Simulation summary

Compound  Space group  System  Functional  Remark  Result
monoclinic Al6Ni3Co2Ru  P2/m, no. 10  -  HISS  -  electronic DOS in a window of about ±0.4 eV centered on the Fermi energy 0.234 states/eV per atom; spin polarization P close to the Fermi level 6.92 %; maximum local spin moment 1.433 μ_B
monoclinic Al3Ga7  C2/m, no. 12  (100) surface, 22.2-Å-thick slab  rev-vdW-DF2  doubtful: it includes the strain energy of another functional's geometry  surface energy per unit area 0.78 J m⁻²
chalcopyrite ZnSiP2  I-42d  Hf substituting for Zn, 1 in 8  BEEF-vdW  doubtful  total spin magnetic moment of the cell 1.927 μ_B
tetragonal Fe2Na2OSe2  I4/mmm, no. 139  (100) surface, 6.0-Å-thick slab  GGA-PBEsol  -  electronic DOS in a window of about ±0.2 eV centered on the Fermi energy 0.661 states/eV per atom; spin polarization P close to the Fermi level -38.94 %; maximum local spin moment 3.124 μ_B
A15 IrTi3  -  antimony substituting for titanium (Sb_Ti), on 1 of 24 sublattice sites  r²SCAN  -  ΔE_sub -0.19 eV
Ta2Pd9Te  P4/mmm  neutral Pd-on-Ta antisite, 24-atom cell, from the pure elements  GGA-PBEsol  -  defect formation enthalpy ΔHf 1.06 eV
rhombohedral InLiSe2  R-3m, no. 166  (10-10) surface, 9.0-Å-thick slab  PBEsol+D3  -  work function φ 5.32 eV
HgBa2CuO4  P4/mmm  neutral Hg vacancy, 32-atom cell  vdW-DF-cx  -  electronic DOS in a window of about ±0.4 eV centered on the Fermi energy 0.293 states/eV per atom
K3GaH6  Fm-3m  -  evGW0@PBEsol  -  calculated energy gap 3.84 eV
monoclinic MnCaF6  C2/m, no. 12  (100) surface, 11.7-Å-thick slab  GGA-PBEsol  -  calculated energy gap 1.95 eV
Zr5AlPb2  I4/mcm  (101) surface, 12.3 Å film  r²SCAN+rVV10  -  work function φ 3.67 eV
rhombohedral AgAuMgBa  R3m, no. 160  -  PET-MAD-S 1.6 (machine-learned potential)  -  elastic stiffness constant C44 15.97 GPa; ν_VRH 0.302; longitudinal sound velocity vl (polycrystalline) 3.080 km s⁻¹; S-wave velocity of the polycrystalline material 1.641 km s⁻¹; θD from elastic constants 180.6 K